[r2SCAN with semicore states] non-crystalline In–Ga–Zn oxide with [In]:[Ga]:[Zn] = 3:2:1, O atom (bonded to 1 In and 3 Ga at 1.91 to 2.13 Å), pristine, quenched model 7 (remark: such values missed their lab check; a learned potential made the glass): ¹⁷O C_Q = 1.52 MHz
[r2SCAN with semicore states] non-crystalline In–Ga–Zn oxide with [In]:[Ga]:[Zn] = 2:3:1, O atom (bonded to 2 In and 2 Ga at 1.92 to 2.26 Å), pristine, quenched model 7 (remark: such values missed their lab check; a learned potential made the glass): ¹⁷O C_Q = -1.17 MHz
[RPBE at r2SCAN's lattice] 4H-SiC (P63mc), Mg–B complex (Mg_{Si}–B_{Si}), 4H polytype, charge 0, C1 symmetry, local vibrational mode: the 2nd highest of 3, in a phonon gap (remark: its lab check passed, but had no case like this; the ground state's spin is unsure): mode frequency (harmonic) = 694 cm⁻¹
[hybrid DFT (HSE06)] diamond cubic Si (Fd-3m), Zn on Si's site next to interstitial Cu, net spin 1 μB at charge 0 and 0 μB at charge -1: (0/-) level relative to the valence band maximum = 0.36 eV, (0/-) level's depth below the conduction band minimum = 0.78 eV
[LC-ωPBE-D3(BJ)/SMD//B3LYP-D4] aqueous reaction H2O + H16Ge10 (SMILES [GeH2]1[GeH]2[GeH2][GeH]3[GeH2][GeH]1[GeH2][GeH]([GeH2]2)[GeH2]3) → H18Ge10O (SMILES [OH][GeH2][GeH]1[GeH2][GeH]2[GeH2][GeH2][GeH2][GeH]([GeH2]1)[GeH2]2), undissociated solutes at 1 mol L⁻¹ in pure water, no explicit solvent molecules (remark: checked against only a few measurements): free energy of reaction ΔG_r (T = 25 °C) = 52.6 kJ mol⁻¹
[r2SCAN on HSE06 geometries] cubic Y2O3 (Ia-3), Sc incorporated on the Y sublattice, charge +1, spin 1/2, on the Y site with 6 O at a mean 2.28 Å, about C1 symmetry, nucleus: O with 1 Sc at 2.18 Å and 3 Y at 2.27 to 2.38 Å, 2.85 Å from the atom with the most spin (remark: in a test radical the isotropic part was over 25% off the all-electron value): isotropic ¹⁷O HFCC = -11.9 MHz, anisotropic part b of the ¹⁷O hyperfine interaction (A∥ = a_iso + 2b) = -13.6 MHz
[rev-vdW-DF2] decomposition of chemisorbed or physisorbed CCHNH to surface-bound CCHN and H on Co/Si-terminated CoSi2(110): d(N–H) at the transition state for the bond being cleaved = 1.50 Å, TS imaginary mode frequency with a frozen slab (absolute value) = 1131 cm⁻¹, net atomic Bader charges summed over the adsorbate in the transition state = -2.25 e, ZPE correction to the forward barrier = -0.18 eV
[LAK on r2SCAN geometries] cubic SrTiO3 (Pm-3m) with Zr on 3.7% of the Ti sites (6.2×10²⁰ cm⁻³), periodic array of neutral dopants, at the undoped r2SCAN lattice, no spin-orbit coupling (remark: not checked against measurements; forms that distort the whole host were lower): VBM energy of the doped crystal relative to the pristine VBM, after alignment at the host cores = -0.017 eV, fraction of spectral weight preserved at the valence band edge = 100 %, Zr share of the VB edge = 0.0 %, CBM energy of the doped crystal relative to the pristine CBM, after alignment at the host cores = 0.020 eV, unfolded spectral weight of the conduction band minimum = 89 %, Zr-projected weight of the conduction-band edge = 0.3 %